rhombohedral ZnCo3Ti2 in R-3m by DFT-PBEsol -> density 7.606 g/cm^3, average nearest-neighbor distance ⟨dNN⟩ 2.460 Å, cell parameter a 4.761 Å, mean distance between the zinc site and the 6 closest atoms 2.328 Å
trigonal Sn3P2Se6 in P-3 by DFT (r2SCAN) -> density 4.883 g/cm^3, average nearest-neighbor distance ⟨dNN⟩ 2.465 Å, cell parameter a 7.293 Å, c-axis length 6.584 Å, mean distance between the phosphorus site and the 3 closest atoms 2.275 Å
tetragonal Ga2Sr3Se6 in I4/mmm by DFT (r2SCAN) -> density 4.783 g/cm^3, average nearest-neighbor distance ⟨dNN⟩ 2.647 Å, cell parameter a 4.901 Å, c-axis length 25.33 Å, mean first-shell distance ⟨R⟩ for the Se site 2.520 Å
orthorhombic CrTl2FCl3 in Immm by hybrid DFT (HSE06) -> density 5.402 g/cm^3, average nearest-neighbor distance ⟨dNN⟩ 2.568 Å, cell parameter a 3.978 Å, lattice parameter b 5.436 Å, c-axis length 16.66 Å, mean distance between the chromium site and the 2 closest atoms 1.989 Å
monoclinic V2SnS2Se4 in C2/m by r2SCAN+D3(BJ) -> density 5.385 g/cm^3, average nearest-neighbor distance ⟨dNN⟩ 2.463 Å, cell parameter a 12.03 Å, lattice parameter b 3.137 Å, c-axis length 10.32 Å, cell angle beta (conventional cell) 107.9 °
tetragonal Al2Ge2O7 in P43212 by DFT (r2SCAN) -> density 4.422 g/cm^3, average nearest-neighbor distance ⟨dNN⟩ 1.786 Å, cell parameter a 6.778 Å, c-axis length 10.17 Å, mean distance between the aluminum site and the 7 closest atoms 2.154 Å
cubic Ta2PbKO6 in Fm-3m, -2% uniaxial deformation along [110] by DFT (r2SCAN) -> density 9.027 g/cm^3, average nearest-neighbor distance ⟨dNN⟩ 2.164 Å, smallest first-neighbour distance of lead 2.790 Å, longest Pb–X distance (X = first-shell neighbor) 2.877 Å, strain averaged over the two transverse directions 0.659 %
orthorhombic PtPdRhZr in Pmmm by DFT (r2SCAN) -> density 13.02 g/cm^3, average nearest-neighbor distance ⟨dNN⟩ 2.794 Å, cell parameter a 3.937 Å, lattice parameter b 3.966 Å, c-axis length 4.049 Å, mean distance between the platinum site and the 12 closest atoms 2.817 Å
orthorhombic InAg4La in Cmmm by DFT (r2SCAN) -> density 8.639 g/cm^3, average nearest-neighbor distance ⟨dNN⟩ 2.910 Å, cell parameter a 5.648 Å, lattice parameter b 9.874 Å, c-axis length 4.723 Å, mean first-shell distance ⟨R⟩ for the Ag site 2.984 Å
ZrNbSnS6 in P-31c by r2SCAN+D3(BJ) -> density 4.120 g/cm^3, average nearest-neighbor distance ⟨dNN⟩ 2.501 Å, cell parameter a 6.321 Å, c-axis length 11.54 Å, mean distance between the zirconium site and the 6 closest atoms 2.566 Å
ScBiS3 in P-1, P-1 order with 75% unlike pairs by DFT (r2SCAN) -> density 4.658 g/cm^3, average nearest-neighbor distance ⟨dNN⟩ 2.586 Å, cell parameter a 7.723 Å, lattice parameter b 7.822 Å, c-axis length 10.31 Å
vacancy-ordered double perovskite Rb2PtCl6 in Fm-3m, +1% biaxial strain in the (001) plane by DFT (r2SCAN) -> density 3.817 g/cm^3, average nearest-neighbor distance ⟨dNN⟩ 2.603 Å, smallest first-neighbour distance of platinum 2.336 Å, longest Pt–X distance (X = first-shell neighbor) 2.336 Å, relative change in the (001) interplanar spacing -0.885 %; vs experimental value: unstrained Rb2PtCl6 (Fm-3m): density 3.94 g/cm³ (290.65 K)